Simulation summary

formula & symmetry & case & theory & remark & length of the most stretched Ni–Ni bond at 24% compressive strain [Å] & length of the most stretched Ni–Ni bond at 26% compressive strain [Å] & length of the most stretched Ni–Ni bond at 28% compressive strain [Å] & length of the most stretched Ni–Ni bond at 30% compressive strain [Å] \\
\hline
AlNi & #221 & compressive loading in the [100] direction, uniaxial stress state & r2SCAN & past the first instability in r2SCAN & 3.117 & 3.142 & 3.174 & 3.225 \\